Lu2MoO5 (space group P4/m, No. 83); DFT-r2SCAN; G 68 GPa; Young modulus 181 GPa
Y2ScZrO5N (space group R3m, No. 160); DFT-r2SCAN; total magnetic moment per atom 0.0 Bohr magnetons per atom